Simulation summary

Crystal & Symmetry & System & Method & Remark & Formation energy [eV per atom] & experiment \\
\hline
Mg3ZnO4 & C2/m & C2/m order with 46% unlike pairs & PBE & - & -2.38 & - \\
Sb6C5O5 & Cm & - & PBEsol & doubtful & 0.19 & - \\
TiPt3Si3Ge & Pm & - & PBEsol & doubtful: it includes the strain energy of another functional's geometry & -0.61 & - \\
AlP & P-6m2 & - & LAK & - & -0.02 & AlP (F-43m): formation enthalpy = -39.3 kcal/mol (298 K) \\